{"compound": "Pt-Ag-Au compound Pt₂Ag₃Au₃", "space_group": "Fmmm, orthorhombic", "method": "LAK", "remark": "doubtful: it includes the strain energy of another functional's geometry", "energy of mixing from PtAg3 and PtAu3 in the Pm-3m structure [meV/atom]": -49.71}